r2SCAN with HSE06's shift run on 39.8In₂O₃-43.8SiO₂-16.4Ga₂O₃ glass (mol%) (remark: a learned potential made the glass) finished: calculated Tauc optical gap = 3.108 eV, n at 633 nm = 1.865